DFT results

PBEsol run on C1b MnPtSn, P = 3 GPa finished: magnetic moment = 1.14 μB per atom; vs lab value: MnPtSn (C1b, F-43m) at ambient pressure: saturation moment per atom 1.17 μB
HSE06 run on MnBiSbTe4, 2D sheet, ε_biax = +2.4% in plane finished: magnetic moment = 0.71 μB per atom